Compound, Space group, System, Method, Remark, Result
Mg-Pd-Ga compound MgPd2Ga, P4/mmm, "V_Mg[0], simulation box of 32 atoms", PBEsol, -, density of electronic states g(E) within roughly 0.4 eV on either side of the Fermi level 0.385 states/eV per atom
Pd-Al compound PdAl2, Pnma, -, r2SCAN, -, density of electronic states g(E) within roughly 0.4 eV on either side of the Fermi level 0.214 states/eV per atom
Ru-Ir-Cu-Al compound Ru2IrCuAl4, P4/mmm, -, r2SCAN, -, density of electronic states g(E) within roughly 0.4 eV on either side of the Fermi level 0.298 states/eV per atom
beta-ZrSi, -, "In_Zr, substitution level 1/12", r2SCAN, -, density of electronic states g(E) within roughly 0.4 eV on either side of the Fermi level 0.381 states/eV per atom
InTi2N MAX phase, -, -, PBEsol, -, density of electronic states g(E) within roughly 0.4 eV on either side of the Fermi level 0.521 states/eV per atom
Ca-Cu-Pt-Au compound Ca6CuPtAu, P312, -, PBEsol, -, density of electronic states g(E) within roughly 0.4 eV on either side of the Fermi level 0.567 states/eV per atom
ordered In0.5Ga0.5S, I4/mcm, -, SCAN, -, density of electronic states g(E) within roughly 0.4 eV on either side of the Fermi level 0.112 states/eV per atom
Sc-Pd-Al compound Sc3Pd12Al, P4/mmm, "Au_Pd (site 2 of 5), substitution level 1/24", r2SCAN+D3(BJ)-ATM, -, density of electronic states g(E) within roughly 0.4 eV on either side of the Fermi level 0.592 states/eV per atom
yttrium hafnium nitride YHf2N3, C2/m, -, BEEF-vdW, -, density of electronic states g(E) within roughly 0.4 eV on either side of the Fermi level 0.252 states/eV per atom
niobium tungsten rhenium selenide Nb2WReSe8, Pmm2, "V_Se[0] (site 3 of 4), simulation box of 24 atoms", r2SCAN+rVV10, doubtful, density of electronic states g(E) within roughly 0.4 eV on either side of the Fermi level 0.353 states/eV per atom; spin polarization near the Fermi level -27.31 %; total spin moment per cell 3.547 μ_B
indium selenide In3Se4, P-43m, -, mBEEF, -, density of electronic states g(E) within roughly 0.4 eV on either side of the Fermi level 0.353 states/eV per atom
hafnium iridium aluminum silicide Hf3IrAl3Si2, P31m, "Sb_Si, substitution level 1/6", vdW-DF3-opt2, -, density of electronic states g(E) within roughly 0.4 eV on either side of the Fermi level 0.615 states/eV per atom
strontium palladium copper antimonide Sr2PdCu4Sb3, P-4m2, "Ar_i[0], simulation box of 30 atoms", HSE12, -, density of electronic states g(E) within roughly 0.4 eV on either side of the Fermi level 0.171 states/eV per atom
Nb3Co, Pm-3n, "neutral Co-on-Nb antisite, 32-atom cell", r2SCAN+SOC, -, density of electronic states g(E) within roughly 0.4 eV on either side of the Fermi level 0.987 states/eV per atom
zirconium tantalum nitride Zr5TaN6, Pm, -, LDA, -, density of electronic states g(E) within roughly 0.4 eV on either side of the Fermi level 0.323 states/eV per atom
cesium potassium nickel fluoride Cs2KNiF6, Fm-3m, "Sr_Cs, substitution level 1/8", AM05, -, density of electronic states g(E) within roughly 0.4 eV on either side of the Fermi level 0.410 states/eV per atom; spin polarization near the Fermi level -16.02 %; total spin moment per cell 6.915 μ_B; maximum local spin moment 1.877 μ_B